Relaxed structures from a DFT study of these cases:
- MoCl5 adsorbed on a full inhibitor layer of aniline (bound by aniline → C6H6N* + ½ H2; 4.0 per nm²) on Ru(0001), with a quarter layer of O in hcp hollows (2×2)
- the reaction MoCl5 → MoCl4* + Cl* at a full inhibitor layer of aniline (bound by aniline → C6H6N* + ½ H2; 4.0 per nm²) on Ru(0001), with a quarter layer of O in hcp hollows (2×2)
- the reaction [C6H6N]* + MoCl5 → Cl* + [C6H6N]MoCl4* at a full inhibitor layer of aniline (bound by aniline → C6H6N* + ½ H2; 4.0 per nm²) on Ru(0001), with a quarter layer of O in hcp hollows (2×2)
- MoCl5 adsorbed on a full inhibitor layer of aniline (bound by aniline → C6H6N* + ½ H2; 4.0 per nm²), less one molecule per cell, on Ru(0001), with a quarter layer of O in hcp hollows (2×2)
- the reaction MoCl5 → MoCl4* + Cl* at a full inhibitor layer of aniline (bound by aniline → C6H6N* + ½ H2; 4.0 per nm²), less one molecule per cell, on Ru(0001), with a quarter layer of O in hcp hollows (2×2)

They can include metastable forms and reference structures, such as a clean host or a free molecule. Learned potentials proposed many of the starting structures, and made any amorphous part.

A slab (C42Cl5H42MoN7O7Ru112, net moment 1.8 μB), relaxed in r2SCAN+rVV10 with the first 56 atoms held:
216
Lattice="14.2712 0 0 -7.1356 12.3592 0 0 0 30" pbc="T T F"
Ru 4.077 0.589 6
Ru 11.213 0.589 6
Ru -0.51 1.471 6
Ru 6.626 1.471 6
Ru 2.039 2.354 6
Ru 9.174 2.354 6
Ru 4.587 3.237 6
Ru 11.723 3.237 6
Ru 0 4.12 6
Ru 7.136 4.12 6
Ru 2.548 5.003 6
Ru 9.684 5.003 6
Ru -2.039 5.885 6
Ru 5.097 5.885 6
Ru 0.51 6.768 6
Ru 7.645 6.768 6
Ru -4.078 7.651 6
Ru 3.058 7.651 6
Ru -1.529 8.534 6
Ru 5.607 8.534 6
Ru 1.019 9.417 6
Ru 8.155 9.417 6
Ru -3.568 10.299 6
Ru 3.568 10.299 6
Ru -1.019 11.182 6
Ru 6.116 11.182 6
Ru -5.606 12.065 6
Ru 1.529 12.065 6
Ru 5.606 0.294 8.126
Ru 12.742 0.294 8.126
Ru 1.019 1.177 8.126
Ru 8.155 1.177 8.126
Ru 3.568 2.06 8.126
Ru 10.703 2.06 8.126
Ru -1.019 2.943 8.126
Ru 6.116 2.943 8.126
Ru 1.529 3.826 8.126
Ru 8.665 3.826 8.126
Ru 4.078 4.708 8.126
Ru 11.213 4.708 8.126
Ru -0.51 5.591 8.126
Ru 6.626 5.591 8.126
Ru 2.039 6.474 8.126
Ru 9.174 6.474 8.126
Ru -2.549 7.357 8.126
Ru 4.587 7.357 8.126
Ru 0 8.239 8.126
Ru 7.136 8.239 8.126
Ru -4.587 9.122 8.126
Ru 2.548 9.122 8.126
Ru -2.039 10.005 8.126
Ru 5.097 10.005 8.126
Ru 0.51 10.888 8.126
Ru 7.645 10.888 8.126
Ru -4.077 11.771 8.126
Ru 3.058 11.771 8.126
Ru 4.089 0.586 10.219
Ru 11.202 0.609 10.241
Ru -0.509 1.507 10.245
Ru 9.178 2.35 10.233
Ru 0.01 4.121 10.243
Ru 9.662 4.984 10.248
Ru 5.098 5.887 10.22
Ru -4.072 7.643 10.233
Ru 1.028 9.406 10.232
Ru 3.577 10.266 10.238
Ru 6.126 11.174 10.233
Ru 6.633 1.441 10.264
Ru 2.059 2.382 10.284
Ru 4.571 3.226 10.261
Ru 11.732 3.197 10.27
Ru 7.152 4.152 10.271
Ru 2.536 4.979 10.261
Ru -2.028 5.91 10.252
Ru 7.627 6.744 10.256
Ru 0.507 6.787 10.252
Ru 3.067 7.667 10.263
Ru -1.52 8.502 10.276
Ru 5.585 8.552 10.267
Ru 8.173 9.448 10.273
Ru -3.587 10.275 10.253
Ru -1.002 11.2 10.262
Ru -5.616 12.04 10.257
Ru 1.509 12.068 10.258
Ru 5.716 0.269 12.342
Ru 12.754 0.294 12.252
Ru 8.117 1.099 12.342
Ru 1.02 1.158 12.302
Ru 6.135 2.924 12.301
Ru 4.072 4.725 12.274
Ru 11.234 4.718 12.299
Ru -0.497 5.589 12.269
Ru 2.055 6.489 12.343
Ru 9.174 6.478 12.26
Ru 4.577 7.389 12.321
Ru 7.122 8.239 12.309
Ru -2.026 10.027 12.295
Ru -4.069 11.769 12.263
Ru 3.058 11.753 12.297
Ru 10.804 2.02 12.408
Ru 3.552 2.144 12.406
Ru -1.095 2.866 12.405
Ru 8.632 3.931 12.373
Ru -2.44 7.338 12.421
Ru -0.058 8.165 12.389
Ru 2.608 9.117 12.397
Ru -4.621 9.218 12.395
Ru 5.054 9.977 12.423
Ru 7.752 10.872 12.449
Ru 0.475 10.979 12.358
Ru 1.641 3.796 12.458
Ru 6.711 5.579 12.453
O 4.115 0.534 13.519
O 9.153 2.314 13.478
O -0.018 4.16 13.536
O -4.102 7.617 13.519
O 0.977 9.436 13.526
O 5.029 5.909 13.577
O 6.129 11.255 13.569
N 3.529 10.391 13.692
H 10.431 4.533 13.96
H -2.829 9.77 14.049
H 0.346 1.695 14.1
N 12.016 2.307 14.133
N 2.696 3.029 14.141
N 7.786 4.872 14.117
N -1.204 7.61 14.126
H 6.506 8.693 14.1
N -5.458 10.136 14.136
H 5.512 3.347 14.153
H 12.287 1.44 14.592
H 3.291 3.707 14.616
H 8.356 5.569 14.597
H -0.978 6.724 14.577
N 2.013 6.794 14.601
H -4.876 10.837 14.593
C 6.401 2.962 14.711
C 11.262 4.536 14.738
H 1.132 7.296 14.691
H 2.726 7.52 14.659
C 1.099 1.322 14.834
C 7.306 8.353 14.814
C -2.037 9.782 14.84
C 7.447 3.85 15.01
C 2.241 2.092 15.081
C 11.831 3.301 15.094
C -1.332 8.605 15.107
C 8.379 9.208 15.091
C 3.472 10.4 15.084
H 5.479 1.087 15.178
H 2.368 12.244 15.19
H 4.573 8.576 15.28
C 6.294 1.756 15.414
H -3.565 6.505 15.394
H 6.14 6.683 15.462
H 6.939 12.115 15.53
H -2.708 11.679 15.573
C 0.693 0.34 15.741
C -3.098 5.568 15.678
C 2.186 5.916 15.726
C 6.967 7.336 15.708
H 0.154 5.189 15.759
C 4.051 9.358 15.82
C -2.112 10.799 15.789
C 2.822 11.44 15.764
H 4.257 6.407 15.902
C 8.285 3.577 16.093
C 2.972 1.859 16.249
C 1.116 5.205 16.26
C 3.434 5.86 16.339
C -0.702 8.467 16.35
C -5.195 9.046 16.295
C 7.211 1.437 16.398
C 12.243 3.103 16.416
H 9.063 4.28 16.364
H 3.855 2.454 16.456
H -4.36 9.7 16.519
H -0.159 7.556 16.583
H 12.661 2.143 16.705
C 8.182 2.368 16.758
C 1.428 0.116 16.896
H 7.148 0.494 16.923
C 7.677 7.162 16.887
C -2.657 5.368 16.978
C -1.476 10.658 17.014
C 2.565 0.886 17.147
C 8.722 8.038 17.181
C 3.977 9.345 17.203
C 2.752 11.419 17.151
C -2.159 4.12 17.349
C -0.771 9.487 17.287
C 1.296 4.496 17.442
C 3.606 5.149 17.518
H 8.864 2.152 17.57
H 7.404 6.384 17.591
H -6.026 11.72 17.604
H -2.752 6.159 17.711
H 2.246 12.217 17.682
H 4.432 8.531 17.758
H -1.545 11.44 17.761
H 0.462 3.944 17.858
C 3.325 10.376 17.874
H 4.57 5.135 18.013
H 3.14 0.733 18.054
C 2.528 4.48 18.084
H 9.266 7.928 18.112
H -0.271 9.368 18.241
H -1.878 3.938 18.38
Cl 5.431 2.53 19.039
H 2.662 3.934 19.01
H 3.267 10.374 18.956
Cl 9.13 4.334 19.394
Cl 8.243 1.24 20.081
Cl 6.194 5.538 20.06
Mo 7.209 3.388 20.2
Cl 7.029 3.307 22.42

A slab (C42Cl5H42MoN7O7Ru112, net moment 1.9 μB), relaxed in r2SCAN+rVV10 with the first 56 atoms held:
216
Lattice="14.2712 0 0 -7.1356 12.3592 0 0 0 30" pbc="T T F"
Ru 4.077 0.589 6
Ru 11.213 0.589 6
Ru -0.51 1.471 6
Ru 6.626 1.471 6
Ru 2.039 2.354 6
Ru 9.174 2.354 6
Ru 4.587 3.237 6
Ru 11.723 3.237 6
Ru 0 4.12 6
Ru 7.136 4.12 6
Ru 2.548 5.003 6
Ru 9.684 5.003 6
Ru -2.039 5.885 6
Ru 5.097 5.885 6
Ru 0.51 6.768 6
Ru 7.645 6.768 6
Ru -4.078 7.651 6
Ru 3.058 7.651 6
Ru -1.529 8.534 6
Ru 5.607 8.534 6
Ru 1.019 9.417 6
Ru 8.155 9.417 6
Ru -3.568 10.299 6
Ru 3.568 10.299 6
Ru -1.019 11.182 6
Ru 6.116 11.182 6
Ru -5.606 12.065 6
Ru 1.529 12.065 6
Ru 5.606 0.294 8.126
Ru 12.742 0.294 8.126
Ru 1.019 1.177 8.126
Ru 8.155 1.177 8.126
Ru 3.568 2.06 8.126
Ru 10.703 2.06 8.126
Ru -1.019 2.943 8.126
Ru 6.116 2.943 8.126
Ru 1.529 3.826 8.126
Ru 8.665 3.826 8.126
Ru 4.078 4.708 8.126
Ru 11.213 4.708 8.126
Ru -0.51 5.591 8.126
Ru 6.626 5.591 8.126
Ru 2.039 6.474 8.126
Ru 9.174 6.474 8.126
Ru -2.549 7.357 8.126
Ru 4.587 7.357 8.126
Ru 0 8.239 8.126
Ru 7.136 8.239 8.126
Ru -4.587 9.122 8.126
Ru 2.548 9.122 8.126
Ru -2.039 10.005 8.126
Ru 5.097 10.005 8.126
Ru 0.51 10.888 8.126
Ru 7.645 10.888 8.126
Ru -4.077 11.771 8.126
Ru 3.058 11.771 8.126
Ru 4.089 0.586 10.218
Ru 11.2 0.612 10.238
Ru -0.509 1.506 10.241
Ru 9.175 2.348 10.227
Ru 0.01 4.119 10.243
Ru 5.101 5.887 10.216
Ru -4.069 7.643 10.234
Ru 1.03 9.404 10.232
Ru 3.577 10.265 10.24
Ru 6.125 11.173 10.231
Ru 6.635 1.442 10.263
Ru 2.059 2.382 10.283
Ru 4.57 3.224 10.256
Ru 11.727 3.193 10.268
Ru 7.155 4.151 10.273
Ru 2.532 4.986 10.266
Ru 9.658 4.981 10.252
Ru -2.03 5.91 10.253
Ru 7.632 6.743 10.257
Ru 0.509 6.792 10.261
Ru 3.063 7.668 10.268
Ru -1.513 8.5 10.283
Ru 5.587 8.554 10.261
Ru 8.175 9.446 10.271
Ru -3.585 10.272 10.251
Ru -1.002 11.201 10.26
Ru -5.615 12.041 10.254
Ru 1.51 12.069 10.256
Ru 12.751 0.295 12.246
Ru 5.716 0.273 12.343
Ru 8.117 1.104 12.345
Ru 1.017 1.158 12.301
Ru 6.133 2.927 12.299
Ru 4.075 4.723 12.264
Ru 11.21 4.711 12.279
Ru -0.492 5.598 12.262
Ru 9.181 6.471 12.268
Ru 4.589 7.388 12.311
Ru 7.126 8.238 12.308
Ru -2.02 10.029 12.297
Ru -4.07 11.767 12.258
Ru 3.057 11.763 12.293
Ru 10.795 2.024 12.413
Ru 3.547 2.142 12.41
Ru -1.108 2.863 12.401
Ru 8.646 3.926 12.393
Ru 2.062 6.499 12.367
Ru -2.434 7.334 12.427
Ru -0.052 8.168 12.423
Ru 2.6 9.124 12.409
Ru -4.617 9.211 12.394
Ru 5.047 9.975 12.422
Ru 7.755 10.87 12.437
Ru 0.476 10.98 12.356
Ru 1.644 3.798 12.45
Ru 6.717 5.579 12.457
O 4.107 0.533 13.513
O 9.15 2.309 13.501
O -0.028 4.143 13.508
O -4.091 7.606 13.527
O 0.978 9.453 13.541
O 5.026 5.9 13.586
O 6.129 11.25 13.553
N 3.528 10.411 13.693
H 0.31 1.697 14.024
H -2.344 5.047 14.042
H -2.854 9.82 13.965
N 12.018 2.308 14.137
H 5.481 3.383 14.05
N 7.797 4.85 14.111
N -1.208 7.635 14.14
H 6.513 8.694 14.061
N -5.455 10.143 14.121
N 2.679 3.013 14.156
H 12.252 1.406 14.548
H 3.299 3.659 14.643
H 8.391 5.525 14.592
N 2.445 6.737 14.638
H -0.85 6.801 14.606
H 2.667 7.734 14.646
H -4.88 10.845 14.585
C 6.332 2.995 14.68
H 3.363 6.281 14.665
C 1.046 1.314 14.781
C 7.316 8.347 14.776
C -2.069 9.826 14.778
C 7.366 3.881 15.02
C 11.524 4.559 14.959
H 1.797 11.923 15.033
C 2.159 2.106 15.095
C -1.438 8.619 15.109
C 8.376 9.214 15.072
C 3.481 10.576 15.079
H 5.249 1.239 15.235
C 11.692 3.187 15.178
H 0.823 4.653 15.229
H 6.836 12.127 15.431
C 6.064 1.896 15.5
H 6.085 6.729 15.467
H 5.142 9.274 15.451
H -2.76 11.732 15.467
C 0.571 0.361 15.687
C 6.942 7.355 15.684
C -2.221 10.83 15.733
C 2.52 11.417 15.665
H -3.202 6.482 15.789
C 1.78 6.451 15.899
C 4.412 9.93 15.9
C -3.076 5.424 15.996
C 1.014 5.308 16.066
C 8.057 3.694 16.215
C 2.777 1.935 16.338
C -5.221 9.071 16.288
C -1.013 8.424 16.425
C 11.536 2.702 16.483
H 8.841 4.389 16.485
H -4.397 9.736 16.523
H 3.624 2.551 16.618
H 11.647 1.638 16.672
C 6.799 1.684 16.65
H -0.564 7.479 16.704
C 1.209 0.182 16.905
C 7.637 7.2 16.874
H 2.65 8.174 16.852
C 7.773 2.608 17.022
Cl 4.589 4.948 16.995
C 2.027 7.295 16.979
C -1.751 10.645 17.026
C 2.509 11.595 17.041
C 2.303 0.984 17.229
C 8.681 8.072 17.175
H 6.578 0.839 17.287
C 11.066 4.932 17.29
C 0.495 5.005 17.322
C 4.407 10.133 17.272
H -0.1 4.107 17.445
C -1.163 9.429 17.368
C 11.245 3.571 17.525
H 1.76 12.242 17.48
H 7.334 6.443 17.585
H -6.298 11.804 17.607
C 3.453 10.966 17.849
H -1.892 11.419 17.771
H 5.13 9.613 17.888
H 8.311 2.484 17.954
H 10.832 5.604 18.108
H 9.206 7.979 18.119
H 2.796 0.89 18.19
C 1.522 6.979 18.232
C 0.751 5.834 18.407
H -0.817 9.256 18.381
H 11.148 3.178 18.531
H 3.44 11.114 18.922
H 1.762 7.614 19.076
Cl 4.815 2.487 19.224
Mo 4.952 4.874 19.258
Cl 5.043 7.255 19.281
H 0.372 5.58 19.39
Cl 7.118 4.763 19.914
Cl 3.309 4.931 20.804

A slab (C42H42N7O7Ru112), relaxed in r2SCAN+rVV10 with the first 56 atoms held:
210
Lattice="14.2712 0 0 -7.1356 12.3592 0 0 0 27.5" pbc="T T F"
Ru 4.077 0.589 6
Ru 11.213 0.589 6
Ru -0.51 1.471 6
Ru 6.626 1.471 6
Ru 2.039 2.354 6
Ru 9.174 2.354 6
Ru 4.587 3.237 6
Ru 11.723 3.237 6
Ru 0 4.12 6
Ru 7.136 4.12 6
Ru 2.548 5.003 6
Ru 9.684 5.003 6
Ru -2.039 5.885 6
Ru 5.097 5.885 6
Ru 0.51 6.768 6
Ru 7.645 6.768 6
Ru -4.078 7.651 6
Ru 3.058 7.651 6
Ru -1.529 8.534 6
Ru 5.607 8.534 6
Ru 1.019 9.417 6
Ru 8.155 9.417 6
Ru -3.568 10.299 6
Ru 3.568 10.299 6
Ru -1.019 11.182 6
Ru 6.116 11.182 6
Ru -5.606 12.065 6
Ru 1.529 12.065 6
Ru 5.606 0.294 8.126
Ru 12.742 0.294 8.126
Ru 1.019 1.177 8.126
Ru 8.155 1.177 8.126
Ru 3.568 2.06 8.126
Ru 10.703 2.06 8.126
Ru -1.019 2.943 8.126
Ru 6.116 2.943 8.126
Ru 1.529 3.826 8.126
Ru 8.665 3.826 8.126
Ru 4.078 4.708 8.126
Ru 11.213 4.708 8.126
Ru -0.51 5.591 8.126
Ru 6.626 5.591 8.126
Ru 2.039 6.474 8.126
Ru 9.174 6.474 8.126
Ru -2.549 7.357 8.126
Ru 4.587 7.357 8.126
Ru 0 8.239 8.126
Ru 7.136 8.239 8.126
Ru -4.587 9.122 8.126
Ru 2.548 9.122 8.126
Ru -2.039 10.005 8.126
Ru 5.097 10.005 8.126
Ru 0.51 10.888 8.126
Ru 7.645 10.888 8.126
Ru -4.077 11.771 8.126
Ru 3.058 11.771 8.126
Ru 4.089 0.585 10.22
Ru 11.201 0.612 10.241
Ru -0.51 1.507 10.242
Ru 9.175 2.349 10.232
Ru 0.008 4.118 10.243
Ru 5.101 5.889 10.212
Ru -4.071 7.643 10.236
Ru 1.029 9.403 10.232
Ru 3.579 10.267 10.238
Ru 6.126 11.175 10.233
Ru 6.635 1.441 10.267
Ru 2.059 2.381 10.281
Ru 4.57 3.224 10.254
Ru 11.729 3.191 10.269
Ru 7.157 4.152 10.275
Ru 2.532 4.984 10.26
Ru 9.656 4.981 10.252
Ru -2.031 5.91 10.251
Ru 7.632 6.742 10.258
Ru 0.507 6.791 10.257
Ru 3.065 7.67 10.265
Ru -1.515 8.5 10.28
Ru 5.587 8.557 10.261
Ru 8.176 9.447 10.272
Ru -3.587 10.273 10.253
Ru -1.003 11.203 10.26
Ru -5.613 12.04 10.257
Ru 1.51 12.072 10.258
Ru 12.752 0.296 12.248
Ru 5.715 0.273 12.349
Ru 8.116 1.103 12.349
Ru 1.024 1.158 12.302
Ru 6.129 2.93 12.299
Ru 4.081 4.731 12.253
Ru 11.208 4.709 12.273
Ru -0.493 5.596 12.26
Ru 9.179 6.47 12.268
Ru 4.591 7.381 12.306
Ru 7.123 8.238 12.306
Ru -2.021 10.028 12.295
Ru -4.068 11.77 12.264
Ru 3.057 11.755 12.295
Ru 10.795 2.025 12.418
Ru 3.547 2.14 12.408
Ru -1.104 2.865 12.409
Ru 1.642 3.803 12.44
Ru 8.641 3.923 12.398
Ru 2.061 6.497 12.35
Ru -2.437 7.331 12.428
Ru -0.055 8.165 12.414
Ru 2.605 9.124 12.405
Ru -4.62 9.204 12.4
Ru 5.046 9.979 12.434
Ru 7.758 10.868 12.444
Ru 0.474 10.979 12.351
Ru 6.712 5.579 12.47
O 4.114 0.539 13.531
O 9.148 2.31 13.507
O -0.022 4.147 13.518
O -4.092 7.6 13.536
O 0.977 9.442 13.533
O 5.018 5.898 13.612
O 6.138 11.26 13.565
N 3.527 10.402 13.71
H 0.354 1.65 14.026
H 5.486 3.4 14.05
H -2.84 9.814 13.965
N 7.797 4.849 14.13
H -2.365 5.043 14.063
N -1.205 7.627 14.143
H 6.493 8.669 14.058
N -5.468 10.12 14.141
N 12.027 2.307 14.151
N 2.683 3.054 14.151
H 12.255 1.399 14.551
H 3.306 3.717 14.606
H 8.414 5.514 14.594
H 3.405 6.329 14.593
H -0.849 6.789 14.601
N 2.473 6.756 14.631
H 2.659 7.76 14.62
H -4.878 10.81 14.601
C 6.292 3.043 14.749
C 1.099 1.326 14.806
C 7.283 8.34 14.797
C -2.061 9.815 14.785
C 11.552 4.554 14.995
C 2.174 2.175 15.11
C 7.36 3.898 15.052
C -1.421 8.61 15.11
C 8.355 9.194 15.086
C 3.437 10.54 15.096
H 1.497 11.482 15.054
C 11.716 3.178 15.198
H 0.85 4.683 15.23
H 5.168 1.323 15.323
H 6.04 6.733 15.469
H 5.366 9.684 15.48
H -2.745 11.721 15.469
H 6.964 12.091 15.467
C 5.991 1.971 15.588
C 0.664 0.372 15.727
C 6.893 7.358 15.709
C -2.21 10.819 15.74
C 2.303 11.126 15.687
H -3.154 6.472 15.839
C 1.867 6.445 15.908
C 4.483 10.113 15.927
C -3.028 5.413 16.041
C 1.076 5.316 16.076
C 8.075 3.692 16.234
C 9.028 9.042 16.305
C 2.765 2.08 16.376
C -0.976 8.422 16.423
C 11.57 2.687 16.504
H 8.91 4.342 16.463
H -4.4 9.685 16.532
H 3.578 2.75 16.633
H 11.676 1.621 16.684
C 6.731 1.753 16.739
H -0.513 7.481 16.694
C 7.579 7.2 16.904
H 2.738 8.171 16.853
C 1.294 0.252 16.958
C 2.129 7.283 16.991
C -1.734 10.633 17.03
C 7.764 2.631 17.065
C 2.223 11.251 17.065
C 8.642 8.054 17.198
C 2.333 1.125 17.283
C 11.125 4.915 17.335
C 0.551 5.023 17.331
C 4.399 10.262 17.305
H 6.502 0.911 17.379
H -0.073 4.144 17.448
C -1.127 9.424 17.367
H 1.333 11.692 17.498
C 11.296 3.55 17.556
H 7.278 6.431 17.605
H -6.175 11.863 17.667
H -1.876 11.404 17.778
H 5.224 9.925 17.923
C 3.266 10.825 17.884
H 8.353 2.471 17.961
H 9.181 7.949 18.133
H 10.908 5.585 18.158
C 1.605 6.983 18.24
H 2.811 1.063 18.254
C 0.815 5.85 18.416
H -0.767 9.255 18.376
H 11.206 3.148 18.559
H 3.197 10.935 18.96
H 1.815 7.642 19.076
H 0.402 5.619 19.391

A slab (C42Cl5H42MoN7O7Ru112, net moment 2.1 μB), relaxed in r2SCAN+rVV10 with the first 56 atoms held:
216
Lattice="14.2712 0 0 -7.1356 12.3592 0 0 0 30" pbc="T T F"
Ru 4.077 0.589 6
Ru 11.213 0.589 6
Ru -0.51 1.471 6
Ru 6.626 1.471 6
Ru 2.039 2.354 6
Ru 9.174 2.354 6
Ru 4.587 3.237 6
Ru 11.723 3.237 6
Ru 0 4.12 6
Ru 7.136 4.12 6
Ru 2.548 5.003 6
Ru 9.684 5.003 6
Ru -2.039 5.885 6
Ru 5.097 5.885 6
Ru 0.51 6.768 6
Ru 7.645 6.768 6
Ru -4.078 7.651 6
Ru 3.058 7.651 6
Ru -1.529 8.534 6
Ru 5.607 8.534 6
Ru 1.019 9.417 6
Ru 8.155 9.417 6
Ru -3.568 10.299 6
Ru 3.568 10.299 6
Ru -1.019 11.182 6
Ru 6.116 11.182 6
Ru -5.606 12.065 6
Ru 1.529 12.065 6
Ru 5.606 0.294 8.126
Ru 12.742 0.294 8.126
Ru 1.019 1.177 8.126
Ru 8.155 1.177 8.126
Ru 3.568 2.06 8.126
Ru 10.703 2.06 8.126
Ru -1.019 2.943 8.126
Ru 6.116 2.943 8.126
Ru 1.529 3.826 8.126
Ru 8.665 3.826 8.126
Ru 4.078 4.708 8.126
Ru 11.213 4.708 8.126
Ru -0.51 5.591 8.126
Ru 6.626 5.591 8.126
Ru 2.039 6.474 8.126
Ru 9.174 6.474 8.126
Ru -2.549 7.357 8.126
Ru 4.587 7.357 8.126
Ru 0 8.239 8.126
Ru 7.136 8.239 8.126
Ru -4.587 9.122 8.126
Ru 2.548 9.122 8.126
Ru -2.039 10.005 8.126
Ru 5.097 10.005 8.126
Ru 0.51 10.888 8.126
Ru 7.645 10.888 8.126
Ru -4.077 11.771 8.126
Ru 3.058 11.771 8.126
Ru 11.203 0.614 10.241
Ru -0.511 1.511 10.239
Ru 0.009 4.123 10.236
Ru 9.661 4.984 10.244
Ru 5.097 5.888 10.224
Ru -4.075 7.645 10.225
Ru 3.576 10.263 10.228
Ru 6.13 11.178 10.222
Ru -5.605 12.039 10.247
Ru 1.513 12.069 10.244
Ru 4.098 0.593 10.253
Ru 6.639 1.451 10.265
Ru 2.065 2.385 10.284
Ru 9.182 2.353 10.252
Ru 4.56 3.232 10.264
Ru 11.735 3.195 10.268
Ru 7.15 4.155 10.276
Ru 2.538 4.982 10.262
Ru -2.034 5.909 10.251
Ru 7.63 6.746 10.25
Ru 0.503 6.787 10.251
Ru 3.068 7.668 10.266
Ru -1.523 8.493 10.277
Ru 5.584 8.544 10.258
Ru 1.025 9.397 10.258
Ru 8.177 9.445 10.269
Ru -3.592 10.271 10.252
Ru -1.005 11.194 10.26
Ru 12.757 0.294 12.238
Ru 8.159 1.123 12.341
Ru 1.026 1.157 12.295
Ru 6.101 2.971 12.301
Ru 4.073 4.725 12.288
Ru 11.222 4.716 12.28
Ru -0.506 5.591 12.264
Ru 2.047 6.484 12.334
Ru 9.179 6.485 12.257
Ru 4.581 7.384 12.327
Ru 7.131 8.241 12.305
Ru -2.057 10 12.288
Ru 0.504 10.94 12.341
Ru 3.085 11.736 12.277
Ru -4.072 11.764 12.262
Ru 5.683 0.284 12.361
Ru 10.818 2.026 12.416
Ru 3.536 2.157 12.432
Ru -1.09 2.887 12.408
Ru 8.628 3.94 12.385
Ru 6.719 5.591 12.445
Ru -2.458 7.33 12.426
Ru -0.077 8.149 12.403
Ru 2.644 9.109 12.413
Ru -4.613 9.21 12.416
Ru 5.066 9.977 12.385
Ru 7.763 10.878 12.418
Ru 1.63 3.812 12.452
O 4.08 0.548 13.531
O 9.189 2.367 13.484
O 1.003 9.369 13.512
O 6.144 11.244 13.543
O -0.021 4.18 13.551
O 5.04 5.912 13.591
O -4.11 7.605 13.55
N 3.565 10.403 13.704
H 0.297 1.615 13.944
H 6.654 2.377 13.938
H 10.434 4.493 14.015
H 6.472 8.693 13.99
H -1.367 10.328 14.009
N 12.057 2.31 14.134
N 7.811 4.87 14.123
N -5.458 10.181 14.113
N 2.635 3.042 14.157
N -1.249 7.598 14.157
Cl 0.188 12.316 14.357
H 12.398 1.448 14.555
H 3.252 3.698 14.633
H 8.382 5.591 14.563
H -1.103 6.681 14.577
N 1.888 6.759 14.636
H 0.961 7.18 14.649
H -4.845 10.861 14.56
C 1.035 1.296 14.747
H 2.531 7.547 14.659
C 6.342 3.055 14.788
C 7.258 8.431 14.773
C 11.095 4.41 14.911
C -1.863 9.844 14.885
C 2.061 2.184 15.1
C 7.163 4.14 15.117
C 8.269 9.351 15.089
C 3.81 10.466 15.066
H 10.636 0.226 15.19
C 11.809 3.231 15.155
H 4.203 8.377 15.245
C -1.619 8.496 15.167
H 6.873 12.068 15.385
H 5.001 1.554 15.492
H 6.05 6.82 15.47
H -2.43 11.765 15.629
C 0.54 0.378 15.677
H 10.298 6.234 15.709
C 6.82 7.532 15.741
C 3.796 11.695 15.736
C 5.611 2.404 15.775
C 2.062 5.982 15.824
C 4.151 9.315 15.787
H 0.008 5.337 15.934
C 10.84 5.319 15.931
H 4.174 6.328 15.916
C -2.273 10.723 15.881
C 2.529 2.165 16.416
C 0.967 5.378 16.439
C 3.313 5.925 16.434
C 8.77 9.388 16.391
C 12.269 2.988 16.454
C 7.319 4.473 16.464
C -1.742 8.07 16.495
H -4.726 10.102 16.631
H 12.853 2.095 16.651
H 3.274 2.888 16.712
H 8.037 5.235 16.731
H -1.507 7.044 16.744
C 1.051 0.339 16.966
Cl 8.983 1.635 17.031
C 7.331 7.572 17.031
C 5.709 2.8 17.1
C 4.479 9.375 17.129
C 4.163 11.759 17.082
C 11.259 5.042 17.228
Cl 1.114 10.077 17.191
C -2.416 10.28 17.188
C 2.036 1.253 17.335
C 6.597 3.812 17.443
C 8.297 8.517 17.357
C 11.965 3.87 17.481
C -2.129 8.953 17.491
H 11.407 0.369 17.558
C 1.11 4.824 17.704
C 3.442 5.381 17.705
H 4.726 8.465 17.66
H -6.475 11.982 17.679
H 6.956 6.889 17.783
C 4.508 10.599 17.784
H 5.162 2.269 17.868
H -3.243 5.732 18.031
H -2.7 10.975 17.968
H 0.25 4.37 18.178
H 4.415 5.372 18.18
Mo 1.693 12.043 18.159
H 2.416 1.268 18.351
C 2.336 4.854 18.359
H 8.693 8.573 18.365
H -1.992 3.636 18.492
H 6.754 4.066 18.486
H -2.184 8.606 18.516
H 4.794 10.663 18.825
Cl 6.777 0.093 19.103
H 2.433 4.443 19.356
Cl 2.822 12.191 20.134
